Computed values

A freestanding sheet of tin selenide SnSe2 (2L, parallel orientation, Se eclipsing Se) was studied in PBE+D3(BJ), where its electron affinity χ equals 5.23 eV.

Within r²SCAN, Fe2NbRu2Sc2Ta [P4mm] (1/1 superlattice) is found to have a total magnetic moment per atom of 0.07 μ_B/atom.